DFT results

## bare tungsten(110) versus amorphous SiO2, OH coverage 4.1 nm⁻², initial uptake of (cyclopentadienyl)tris(dimethylamido)hafnium after the inhibitor pyrrole (100 Pa; a layer with a one-molecule gap in each cell wherever it stays), precursor gas at 10 Pa
transition-state theory on rev-vdW-DF2//r2SCAN+rVV10 (no better than guessing on published processes) results
remark: this method missed its lab check on sticking probabilities; first steps on ideal surfaces, not a film's selectivity; one patch of a glass that a learned potential made; the slab has a lower form; this approach missed its lab check on selectivity; uptake on SiO2 is rough; uptake on W(110) is rough
log10[uptake rate on W(110) / uptake rate on SiO2] at 150 °C: -8.3
log10[uptake rate on W(110) / uptake rate on SiO2] at 250 °C: -8.8
log10[uptake rate on W(110) / uptake rate on SiO2] at 350 °C: -9.1